Calculated properties

crystal; symmetry; method; calculated band gap Eg [eV]
NaInSe2; P63/mmc, #194; HSE; 1.76
Mn2Co3NiGe2; I-42d, #122; GGA-PBE; 0.00
Cs2UO2Br4 (dicesium uranyl tetrabromide); P21/c, #14; r²SCAN; 2.16
Cs2SbBrCl5; I41/amd, #141; HSEsol; 0.68